DFT results

scandium trialuminide in Pm-3m, cubic, Zn impurity, rich limits from the elemental reference phases or the onset of spontaneous vacancy formation, neglecting secondary compound phases by optB86b-vdW on r²SCAN geometries (remark: the same calculation in r2SCAN missed its lab check) => equilibrium activation energy of diffusion by Al vacancies, from its most stable site (Al-rich) 2.45 eV, equilibrium activation energy of diffusion by Al vacancies, from its most stable site (Sc-rich) 1.81 eV